gas-phase oxidative addition of CH₃CH₂I to NiCl₂ to form Ni(C₂H₅)Cl₂I by transition-state theory with Eckart tunneling on ωB97M-V//ωB97X-D3(BJ) (remark: this method missed its lab check on rates; may be far slower at low pressure; backside and radical paths weren't searched) → log10 of the fraction of collisions leading to reaction at 100 °C (high-pressure limit) -21.0, log10 of the fraction of collisions leading to reaction at 200 °C (high-pressure limit) -17.4, log10 of the fraction of collisions leading to reaction at 300 °C (high-pressure limit) -15.1, log10 of the fraction of collisions leading to reaction at 400 °C (high-pressure limit) -13.4
bimolecular gas-phase insertion step SiF₂ + NiCl₂ → Ni(SiClF₂)Cl by transition-state theory with Eckart tunneling on ωB97M-V//ωB97X-D3(BJ) (remark: this method missed its lab check on rates; in ωB97M-V at 300 °C it's limited by collisions, so only an upper bound; needs a change of spin, so may be far slower; overstated, as the saddle lies below the reactants; may be far slower at low pressure) → triplet-channel log_10(reaction probability per collision) at 100 °C and p → ∞ 0.0, triplet-channel log_10(reaction probability per collision) at 200 °C and p → ∞ 0.0, triplet-channel log_10(reaction probability per collision) at 300 °C and p → ∞ 0.0, triplet-channel log_10(reaction probability per collision) at 400 °C and p → ∞ 0.0
gas-phase abstraction Si(CH3)3(N(CH3)2) + O → Si(CH3)3(N(CH2)(CH3)) + OH by transition-state theory with Eckart tunneling on ωB97M-V//ωB97X-D3(BJ) (remark: overstated, as the saddle lies below the reactants) → log10 of the fraction of collisions leading to reaction at 100 °C (high-pressure limit) -2.0, log10 of the fraction of collisions leading to reaction at 200 °C (high-pressure limit) -2.2, log10 of the fraction of collisions leading to reaction at 300 °C (high-pressure limit) -2.3, log10 of the fraction of collisions leading to reaction at 400 °C (high-pressure limit) -2.4
the gas-phase protolysis TiCpCl3 + HI → TiCpCl2I + HCl by transition-state theory with Eckart tunneling on ωB97M-V//ωB97X-D3(BJ) (remark: this method missed its lab check on rates) → log10 of the fraction of collisions leading to reaction at 100 °C (high-pressure limit) -15.2, log10 of the fraction of collisions leading to reaction at 200 °C (high-pressure limit) -13.1, log10 of the fraction of collisions leading to reaction at 300 °C (high-pressure limit) -11.6, log10 of the fraction of collisions leading to reaction at 400 °C (high-pressure limit) -10.6
exchange reaction GeCl₄(g) + GeH₄(g) → GeHCl₃(g) + GeH₃Cl(g) by transition-state theory with Eckart tunneling on ωB97M-V//ωB97X-D3(BJ) (remark: not checked against measurements) → log10 of the fraction of collisions leading to reaction at 100 °C (high-pressure limit) -29.4, log10 of the fraction of collisions leading to reaction at 200 °C (high-pressure limit) -23.9, log10 of the fraction of collisions leading to reaction at 300 °C (high-pressure limit) -20.3, log10 of the fraction of collisions leading to reaction at 400 °C (high-pressure limit) -17.8
gas-phase reaction Mo(MeCp)(CO)2(NO) + Si(NH2)4 → Mo(NHSi(NH2)3)(CO)2(NO) + MeCpH, second reactant: a molecular model of an amino group; surface modeled: silicon nitride; MeCpH: 1-methylcyclopentadiene by transition-state theory with Eckart tunneling on ωB97M-V//ωB97X-D3(BJ) (ωB97X-V for some structures) (remark: not checked against measurements; another of the model's groups binds in the highest saddle, which may lie too low) → log10 of the fraction of collisions leading to reaction at 100 °C (high-pressure limit) -21.6, log10 of the fraction of collisions leading to reaction at 200 °C (high-pressure limit) -18.5, log10 of the fraction of collisions leading to reaction at 300 °C (high-pressure limit) -16.5, log10 of the fraction of collisions leading to reaction at 400 °C (high-pressure limit) -15.0
gas-phase oxidative addition Rh(EtCp)(CO) + CH4 → RhH(EtCp)(CH3)(CO) by transition-state theory with Eckart tunneling on ωB97M-V//ωB97X-D3(BJ) (remark: this method missed its lab check on rates; overstated, as the saddle lies below the reactants; may be far slower at low pressure) → log10 of the fraction of collisions leading to reaction at 100 °C (high-pressure limit) -1.3, log10 of the fraction of collisions leading to reaction at 200 °C (high-pressure limit) -1.9, log10 of the fraction of collisions leading to reaction at 300 °C (high-pressure limit) -2.2, log10 of the fraction of collisions leading to reaction at 400 °C (high-pressure limit) -2.5
gas-phase ligand exchange MoCp2Cl2 + AlCl3 → MoCpCl3 + AlCpCl2 by transition-state theory with Eckart tunneling on ωB97M-V//ωB97X-D3(BJ) (remark: not checked against measurements; one step's saddle wasn't found in DFT; needs a change of spin, so may be far slower; another path, which needs no crossing of spins, may set the rate; the pair may be trapped as a complex) → triplet-channel log_10(reaction probability per collision) at 100 °C and p → ∞ -13.6, triplet-channel log_10(reaction probability per collision) at 200 °C and p → ∞ -11.9, triplet-channel log_10(reaction probability per collision) at 300 °C and p → ∞ -10.7, triplet-channel log_10(reaction probability per collision) at 400 °C and p → ∞ -9.9
the gas-phase addition MoO2Br2 + HF → MoO(OH)Br2F by transition-state theory with Eckart tunneling on ωB97M-V//ωB97X-D3(BJ) (remark: not checked against measurements; may be far slower at low pressure) → log10 of the fraction of collisions leading to reaction at 100 °C (high-pressure limit) -12.3, log10 of the fraction of collisions leading to reaction at 200 °C (high-pressure limit) -10.7, log10 of the fraction of collisions leading to reaction at 300 °C (high-pressure limit) -9.6, log10 of the fraction of collisions leading to reaction at 400 °C (high-pressure limit) -8.8
gas-phase oxidative addition NbHCp2 + CH3OH → NbH2(CH3O)Cp2 by transition-state theory with Eckart tunneling on ωB97M-V//ωB97X-D3(BJ) (remark: this method missed its lab check on rates; needs a change of spin, so may be far slower; may be far slower at low pressure) → log10 of the per-collision reaction probability for the singlet pathway at 100 °C in the high-pressure limit -10.1, log10 of the per-collision reaction probability for the singlet pathway at 200 °C in the high-pressure limit -9.3, log10 of the per-collision reaction probability for the singlet pathway at 300 °C in the high-pressure limit -8.8, log10 of the per-collision reaction probability for the singlet pathway at 400 °C in the high-pressure limit -8.4
the gas-phase abstraction Cu(P(CH3)3)(acac) + O → Cu(CH3C(O)CHC(CH2)O)(P(CH3)3) + OH, acac: acetylacetonate by transition-state theory with Eckart tunneling on ωB97M-V//ωB97X-D3(BJ) (remark: not checked against measurements; overstated, as the saddle lies below the reactants; the pair may be trapped as a complex) → log10 of the fraction of collisions leading to reaction at 100 °C (high-pressure limit) -0.3, log10 of the fraction of collisions leading to reaction at 200 °C (high-pressure limit) -1.0, log10 of the fraction of collisions leading to reaction at 300 °C (high-pressure limit) -1.5, log10 of the fraction of collisions leading to reaction at 400 °C (high-pressure limit) -1.9
gas-phase oxidative addition of CH₃CH₂I to Mo(CH₂CHCHCH₂)₂ to form Mo(CH₂CHCHCH₂)₂(C₂H₅)I by transition-state theory with Eckart tunneling on ωB97M-V//ωB97X-D3(BJ) (remark: this method missed its lab check on rates; needs a change of spin, so may be far slower; may be far slower at low pressure; backside and radical paths weren't searched) → log10 of the per-collision reaction probability for the singlet pathway at 100 °C in the high-pressure limit -8.1, log10 of the per-collision reaction probability for the singlet pathway at 200 °C in the high-pressure limit -7.9, log10 of the per-collision reaction probability for the singlet pathway at 300 °C in the high-pressure limit -7.8, log10 of the per-collision reaction probability for the singlet pathway at 400 °C in the high-pressure limit -7.6
gas-phase formation of MoO(HCOO)Cl₂ and HCl from MoOCl₃ and HCOOH by protonolysis by transition-state theory with Eckart tunneling on ωB97M-V//ωB97X-D3(BJ) (remark: this method missed its lab check on rates; overstated, as the saddle lies below the reactants) → log10 of the fraction of collisions leading to reaction at 100 °C (high-pressure limit) -5.0, log10 of the fraction of collisions leading to reaction at 200 °C (high-pressure limit) -5.2, log10 of the fraction of collisions leading to reaction at 300 °C (high-pressure limit) -5.3, log10 of the fraction of collisions leading to reaction at 400 °C (high-pressure limit) -5.4
the gas-phase protolysis Ni(acac)2 + HCOOH → Ni(HCOO)(acac) + Hacac, Hacac: acetylacetone (enol), acac: acetylacetonate by transition-state theory with Eckart tunneling on ωB97M-V//ωB97X-D3(BJ) (ωB97X-V for some structures) (remark: this method missed its lab check on rates; a ground state's spin is unsure; overstated, as the saddle lies below the reactants; another path may be far faster) → log10 of the fraction of collisions leading to reaction at 100 °C (high-pressure limit) -5.4, log10 of the fraction of collisions leading to reaction at 200 °C (high-pressure limit) -5.5, log10 of the fraction of collisions leading to reaction at 300 °C (high-pressure limit) -5.6, log10 of the fraction of collisions leading to reaction at 400 °C (high-pressure limit) -5.6
gas-phase formation of SiF₂(OCH₃)₂ and CH₃OH from SiF(OCH₃)₃ and HF by protonolysis by transition-state theory with Eckart tunneling on ωB97M-V//ωB97X-D3(BJ) (remark: this method missed its lab check on rates) → log10 of the fraction of collisions leading to reaction at 100 °C (high-pressure limit) -11.5, log10 of the fraction of collisions leading to reaction at 200 °C (high-pressure limit) -10.0, log10 of the fraction of collisions leading to reaction at 300 °C (high-pressure limit) -9.0, log10 of the fraction of collisions leading to reaction at 400 °C (high-pressure limit) -8.3
gas-phase formation of GeF₄ and HCl from GeClF₃ and HF by protonolysis by transition-state theory with Eckart tunneling on ωB97M-V//ωB97X-D3(BJ) (remark: this method missed its lab check on rates) → log10 of the fraction of collisions leading to reaction at 100 °C (high-pressure limit) -16.7, log10 of the fraction of collisions leading to reaction at 200 °C (high-pressure limit) -14.1, log10 of the fraction of collisions leading to reaction at 300 °C (high-pressure limit) -12.3, log10 of the fraction of collisions leading to reaction at 400 °C (high-pressure limit) -11.1